cadmoselite (CdSe) by GW (G0W0 from PBE) → calculated direct gap Eg,dir 1.146 eV [experimental value: band gap 1.73 eV (wurtzite, at Γ)]
KLiH2S2 (P-4m2), P = 4 GPa by GW (G0W0 from LDA) → calculated direct gap Eg,dir 5.009 eV